{"compound": "H interstitial in an amorphous Sn-Zn mixed oxide (Sn:Zn = 1:2 by moles of metal)", "system": "154-atom model no. 6", "method": "DD-PBE0 + transition-state theory with r2SCAN prefactors", "remark": "a learned potential made the glass; the activation energy is too high, to judge by measurements on In-Ga-Zn oxides", "activation energy of the defect's diffusivity (charge +1, 100 to 400 °C) [eV]": 1.20, "log10 of the diffusivity's Arrhenius prefactor in cm²/s (charge +1, 100 to 400 °C)": -0.9}